dissociative attachment of an electron to an isolated HfCl4(py) molecule to give HfCl3(py) and an atomic chlorine anion, py: pyridine by r2SCAN-D4//ωB97X-D3(BJ) (remark: not checked against measurements) => thermochemical threshold at 0 K 0.94 eV
gas-phase dissociative ionization e⁻ + AlEtCl2 → AlEtCl + Cl⁺ + 2 e⁻ by ωB97M-V//ωB97X-D3(BJ) (remark: not checked against measurements) => thermochemical threshold at 0 K 18.15 eV
gas-phase dissociative electron attachment e⁻ + Ti(C5Me5)(OMe) → Ti(OMe) + C5Me5⁻ by PBE0-D3(BJ)//ωB97X-D3(BJ) (remark: not checked against measurements; a ground state's spin is unsure) => thermochemical threshold at 0 K 3.06 eV
dissociative (e,2e) ionization of gas-phase Au(CO) to CO⁺ and neutral Au by PBE0-D3(BJ)//ωB97X-D3(BJ) (remark: not checked against measurements) => thermochemical threshold at 0 K 14.73 eV
gas-phase dissociative ionization e⁻ + c-C4H7F → C4H6F (SMILES F[C]1CCC1) + H⁺ + 2 e⁻, parent molecule: fluorocyclobutane by r2SCAN-D4//ωB97X-D3(BJ) => thermochemical threshold at 0 K 17.57 eV
gas-phase ion-pair dissociation e⁻ + SeOBr → SeO⁺ + Br⁻ + e⁻ by r2SCAN-D4//ωB97X-D3(BJ) (remark: not checked against measurements) => thermochemical threshold at 0 K 8.81 eV
gas-phase EI fragmentation pathway TaO(NH2)2 + e⁻ → [TaO(NH2)]⁺ + NH2 + 2e⁻ by PBE0-D3(BJ)//ωB97X-D3(BJ) (remark: not checked against measurements) => thermochemical threshold at 0 K 11.73 eV
gas-phase ion-pair dissociation e⁻ + TaCl4(NSi2H6) → TaCl3(NSi2H6)⁺ + Cl⁻ + e⁻ by PBE0-D3(BJ)//ωB97X-D3(BJ) (remark: not checked against measurements) => thermochemical threshold at 0 K 6.73 eV